Al$_7$In$_2$Zn$_2$P$_9$ (Imm2)
functional: hybrid DFT (HSE06)
computed E$_g$ (direct): 1.43 eV